With r2SCAN+rVV10, we obtain for Sn(100) on Ta2O5(111), fit 3 (remark: this method failed a lab check: work of separation) a W_sep of 0.596 J/m². With r2SCAN+rVV10, we obtain for monoclinic MoO2(010) on NaBr(100) (remark: this method failed a lab check: work of separation) a W_sep of 0.386 J/m². Calculations on Pnma Ru4Si3(010) on Fm-3m Cu(111), fit 2 with r2SCAN+rVV10 yield a W_sep of 3.49 J/m², a shortest nearest-neighbour distance across the interface of 2.42 Å and a contact potential difference of -0.141 eV. Calculations on SrCl2(111) on RbLaO2(0001) with r2SCAN+rVV10 yield a W_sep of 0.105 J/m², a shortest nearest-neighbour distance across the interface of 3.44 Å and an interfacial dipole of 0.133 eV. With r2SCAN+rVV10, we obtain for Sr2Nb5O9(001) on cubic TaN(100) a W_sep of 1.31 J/m², a shortest nearest-neighbour distance across the interface of 2.35 Å and a contact potential difference of -0.130 eV. Calculations on CdF2(110) on TiO2(100) [P42/mnm] with r2SCAN+rVV10 yield a W_sep of 0.803 J/m², a shortest nearest-neighbour distance across the interface of 1.96 Å and an interfacial dipole of -2.43 eV. With r2SCAN+rVV10, we obtain for TlAsS2(001) on monoclinic Ga2O3(100) a W_sep of 0.451 J/m², a shortest nearest-neighbour distance across the interface of 2.67 Å and an interfacial dipole of -0.982 eV. Calculations on Fm-3m Au(110) on I4/mmm Ba2ZnN2(110), fit 2 with r2SCAN+rVV10 (remark: this method failed a lab check: work of separation) yield a W_sep of 1.55 J/m². Calculations on HoAs(100) on Cu(100), fit 2 with r2SCAN+rVV10 yield a W_sep of 1.84 J/m², a shortest nearest-neighbour distance across the interface of 2.41 Å and a contact potential difference of -0.580 eV. With r2SCAN+rVV10, we obtain for the interface between Bi(0001) and ZrO2-terminated BaZrO3(001) (remark: this method failed a lab check: a work of adhesion's change between two substrates) a W_sep of 0.400 J/m², an interfacial work of adhesion (bounded above by 2γ of the metal) of 0.403 J/m² and a contact angle of 72.7 degrees. Calculations on TiAl(001) on KLuS2(10-14), fit 3 with r2SCAN+rVV10 (remark: this method failed a lab check: work of separation) yield a W_sep of 1.40 J/m². With r2SCAN+rVV10, we obtain for CuAl2(110) on LaSeF(0001) (remark: this method failed a lab check: work of separation) a W_sep of 0.826 J/m². With r2SCAN+rVV10, we obtain for TiSi2(001) [Fddd] on Si2N2O(110), fit 4 (remark: this method failed a lab check: work of separation) a W_sep of 1.90 J/m². Calculations on Cu2O(110) on tetragonal GeO2(110), fit 2 with r2SCAN+rVV10 yield a W_sep of 0.612 J/m², a shortest nearest-neighbour distance across the interface of 1.82 Å and an interfacial dipole of -0.486 eV. Calculations on LaN(100) on GeAsSe(001) with r2SCAN+rVV10 yield a W_sep of 0.620 J/m², a shortest nearest-neighbour distance across the interface of 3.25 Å and an interfacial dipole of -1.54 eV. With r2SCAN+rVV10, we obtain for Mg(0001) on NbP(103) a W_sep of 1.72 J/m², a shortest nearest-neighbour distance across the interface of 2.45 Å and a contact potential difference of -1.15 eV. Calculations on SnSb2Te4(0001) on CaF2(111) with r2SCAN+rVV10 yield a W_sep of 0.208 J/m², a shortest nearest-neighbour distance across the interface of 3.25 Å and an interfacial dipole of 0.0320 eV. Calculations on R-3m Sb2Te3(0001) on R-3m RbHoS2(11-20) with r2SCAN+rVV10 yield a W_sep of 0.304 J/m², a shortest nearest-neighbour distance across the interface of 3.34 Å and an interfacial dipole of 0.477 eV. With r2SCAN+rVV10, we obtain for CuAl(11-2) on PtSn(10-11) a W_sep of 3.07 J/m², a shortest nearest-neighbour distance across the interface of 2.37 Å and a contact potential difference of -0.440 eV. With r2SCAN+rVV10, we obtain for NiAl(110) on PdSb2(110) a W_sep of 1.87 J/m², a shortest nearest-neighbour distance across the interface of 2.42 Å and a contact potential difference of 0.169 eV. Calculations on Ta2Ni(110) on Cu3Al(001) with r2SCAN+rVV10 yield a W_sep of 4.60 J/m², a shortest nearest-neighbour distance across the interface of 2.59 Å and a contact potential difference of -0.637 eV. With r2SCAN+rVV10, we obtain for C2/m CuAl(001) on I-43d Y2C3(100) a W_sep of 2.79 J/m², a shortest nearest-neighbour distance across the interface of 2.12 Å and a contact potential difference of 1.59 eV. Calculations on BaTe2(100) on Ag2SiO3(001) with r2SCAN+rVV10 yield a W_sep of 1.71 J/m², a shortest nearest-neighbour distance across the interface of 2.59 Å and an interfacial dipole of -0.423 eV. With r2SCAN+rVV10, we obtain for NbTe2(20-1) on Cu(111), fit 4 a W_sep of 1.27 J/m², a shortest nearest-neighbour distance across the interface of 2.49 Å and a contact potential difference of 0.0541 eV. Calculations on Li(100) on Cs(100) with r2SCAN+rVV10 yield a W_sep of 0.305 J/m², a shortest nearest-neighbour distance across the interface of 3.59 Å and a contact potential difference of 1.07 eV. Calculations on F-43m BeTe(100) on I4/mmm SrO2(001) with r2SCAN+rVV10 yield a W_sep of 1.52 J/m², a shortest nearest-neighbour distance across the interface of 1.47 Å and an interfacial dipole of 2.39 eV. Calculations on BiOF(001) on BeS(110) with r2SCAN+rVV10 yield a W_sep of 0.670 J/m², a shortest nearest-neighbour distance across the interface of 1.58 Å and an interfacial dipole of -2.01 eV. With r2SCAN+rVV10, we obtain for Sr3Ti2O7(001) on CaF2(111) a W_sep of 0.484 J/m², a shortest nearest-neighbour distance across the interface of 2.46 Å and an interfacial dipole of -0.838 eV. With r2SCAN+rVV10, we obtain for ScPt(111) on Cu(111), fit 2 a W_sep of 2.95 J/m², a shortest nearest-neighbour distance across the interface of 2.46 Å and a contact potential difference of -0.571 eV. Calculations on GaAsO4(0001) on hexagonal MoTe2(0001) with r2SCAN+rVV10 yield a W_sep of 0.373 J/m², a shortest nearest-neighbour distance across the interface of 3.01 Å and an interfacial dipole of 0.874 eV. With r2SCAN+rVV10, we obtain for ScTe(10-10) on Co2MnAl(111) a W_sep of 2.17 J/m², a shortest nearest-neighbour distance across the interface of 2.43 Å and a contact potential difference of -0.613 eV. Calculations on TmAu(110) on bcc W(110) with r2SCAN+rVV10 yield a W_sep of 3.43 J/m², a shortest nearest-neighbour distance across the interface of 2.85 Å and a contact potential difference of -1.51 eV.